Simulation summary

We ran r²SCAN on LiCoF4 [P21/c] and found that its mass density is 3.69 g/cm³, its decomposition energy ΔEd (compound minus competing phases) is -21 meV per atom and its cohesive energy (E_coh) is 4.17 eV atom⁻¹.

We ran r²SCAN+U on Li4Ni5O10 [C2/m] and found that its magnetization M is 0.00 μB per atom.

We ran r²SCAN+rVV10 on Li2Ca3Zn2As4 [P-3m1] and found that its atomic volume is 20.5 Å³/atom.

We ran r²SCAN+U on Sr4Fe3ReO12 [Im-3m] and found that its mass density is 6.06 g/cm³.